Formula; Case; Method; Remark; Log10 of the uptake rate on TiN(100) over that on SiO2 (150 °C); Log10 of the uptake rate on TiN(100) over that on SiO2 (250 °C)
bare TiN(100) versus amorphous SiO2 with 4.1 OH per nm²; "initial uptake of RuO4 after the inhibitor (dimethylamino)trimethylsilane (100 Pa; a full layer wherever it stays), precursor at 10 Pa"; transition-state theory on r2SCAN+rVV10 (no better than guessing on published processes); "this method missed its lab check on sticking probabilities; first steps on ideal surfaces, not a film's selectivity; one patch of a glass that a learned potential made; the slab has a lower form; this approach missed its lab check on selectivity; uptake on SiO2 may be too high; uptake on TiN(100) may be too high"; 13.4; 11.5